Crystal  System  Method  Effective coordination number of Hf  Mean bond length of Hf [Å]  Effective coordination number of Zr  Mean bond length of Zr [Å]  Effective coordination number of O  Mean bond length of O [Å]
non-polar orthorhombic (Pbcn) Hf0.5Zr0.5O2 with S on 6.25% of the anion sites  stress-free, Hf₁₆Zr₁₆O₆₀S₄ SQS supercell, one configuration  r2SCAN+rVV10  5.6  2.092  5.5  2.109  2.9  2.096